With HSE06, we obtain for a neutral As-on-P antisite defect (site 3 of 5) in In6P5As in Pm (supercell size: 24 atoms) a computed largest Eg near the Fermi energy of 1.152 eV and a computed energy gap between occupied and unoccupied states of 1.152 eV.